Calculated properties

Within ωB97M-V/SMD//B3LYP-D4, the intermediate in the aqueous cleavage of the Si-N bond of Si(OSiH3)3-NHSiH3 (a cluster model of silicon oxynitride) by two HF (3 further explicit waters, etchant at 1 mol/L, its parts already together, associative path; at this point: adduct) is found to have a Wiberg bond index (WBI) for the Si-N bond to the departing group of 0.43, a central Si atomic charge (IAO) of 1.88 e, an intrinsic atomic orbital (IAO) charge of the departing nitrogen of -0.94 e and a WBI of the newly formed Si–F bond of 0.49.